| Formula | Symmetry | Functional | Result |
|---|---|---|---|
| tetragonal LaSnS | P4/nmm | r²SCAN+rVV10 | electronic DOS at the Fermi energy 0.47 per eV per atom |
| monoclinic Ta<sub>2</sub>WMo<sub>8</sub> | C2/m | r2SCAN meta-GGA | N_5d(E<sub>F</sub>) of Ta in states/(eV·Ta atom) 0.35; N_5d(E<sub>F</sub>) of W in states/(eV·W atom) 0.30; N_4d(E<sub>F</sub>) of Mo in states/(eV·Mo atom) 0.40 |
| tetragonal Sn<sub>4</sub>SbAs<sub>5</sub> | I4/mmm | r2SCAN meta-GGA | mean Bader effective charge Q<sub>B</sub> of Sn 0.74 e; mean Bader effective charge Q<sub>B</sub> of Sb 0.48 e; mean Bader effective charge Q<sub>B</sub> of As -0.69 e |
| monoclinic Zn<sub>2</sub>Ga<sub>5</sub> | C2/c | r2SCAN meta-GGA | electronic DOS at the Fermi energy 0.31 per eV per atom |
| rhombohedral LaAg<sub>6</sub>F<sub>12</sub> | R-3 | r2SCAN meta-GGA | hole effective mass in the ab plane 3.0 m₀; hole effective mass along [001] 10 m₀ |
| tetragonal Y<sub>2</sub>ZnIn | P4/mmm | r2SCAN meta-GGA | CIE 1976 lightness 79; CIE 1976 a* coordinate 2; CIELAB yellow-blue coordinate b* -1; CIELAB chroma 2 |
| tetragonal VRhGe | P4/nmm | r2SCAN meta-GGA | electric field gradient V<sub>zz</sub> at V 0.53 ×10²¹ V/m²; EFG asymmetry parameter η at the V site 0.00; magnitude of C<sub>Q</sub>(V) 0.668 MHz; highest-frequency V NQR line 0.143 MHz; electric field gradient V<sub>zz</sub> at Rh -4.11 ×10²¹ V/m²; EFG asymmetry parameter η at the Rh site 0.00 |
| monoclinic K<sub>3</sub>Th<sub>2</sub>NpN<sub>6</sub> | C2/m | r2SCAN meta-GGA | volume per atom 18.3 Å³ per atom |
| Ag9Au2Zn | P4/mmm | r2SCAN meta-GGA | Ag 4d PDOS per atom integrated over occupied states 9.9; centre of gravity of the occupied Ag 4d states with respect to the Fermi energy -4.83 eV; Au 5d PDOS per atom integrated over occupied states 9.8; centre of gravity of the occupied Au 5d states with respect to the Fermi energy -4.33 eV; Zn 3d PDOS per atom integrated over occupied states 10; centre of gravity of the occupied Zn 3d states with respect to the Fermi energy -7.69 eV |
| tetragonal Zr<sub>5</sub>Au<sub>3</sub> | P4/mmm | r2SCAN meta-GGA | log-log slope of magnetic moment versus volume 2.38; bulk modulus −V(∂P/∂V) 128 GPa |
| tetragonal BaIr<sub>2</sub>GeAs | I4mm | r2SCAN meta-GGA | imaginary part of the interband dielectric function at 0.5 eV 10; imaginary part of the interband dielectric function at 0.75 eV 5.5; imaginary part of the interband dielectric function at 1 eV 7.2; imaginary part of the interband dielectric function at 1.25 eV 13; imaginary part of the interband dielectric function at 1.5 eV 14; imaginary part of the interband dielectric function at 2 eV 18 |
| orthorhombic RhPd<sub>2</sub> | Immm | r2SCAN meta-GGA | real relative permittivity (n² − k²) at 633 nm -22; optical dielectric constant (imaginary part, 633 nm) 26 |
| tetragonal Ca<sub>2</sub>SnBiN | P4/mmm | r2SCAN meta-GGA | real relative permittivity (n² − k²) at 633 nm -1.8; optical dielectric constant (imaginary part, 633 nm) 16 |
| monoclinic BaSr<sub>8</sub> | C2/m | r2SCAN meta-GGA | volume per atom 56.7 Å³ per atom |
| monoclinic LaFeAl<sub>11</sub> | C2/m | r2SCAN meta-GGA | second-order elastic constant C<sub>44</sub> 54.1 GPa; second-order elastic constant C<sub>55</sub> 50.9 GPa; second-order elastic constant C<sub>66</sub> 57.6 GPa; second-order elastic constant C<sub>15</sub> 0.4 GPa; second-order elastic constant C<sub>25</sub> -10.9 GPa; second-order elastic constant C<sub>35</sub> 5.3 GPa |
| SrAuIn3 | I4mm | r2SCAN meta-GGA | electric field gradient V<sub>zz</sub> at Sr 3.67 ×10²¹ V/m²; EFG asymmetry parameter η at the Sr site 0.00; magnitude of C<sub>Q</sub>(Sr) 27.1 MHz; highest-frequency Sr NQR line 4.52 MHz |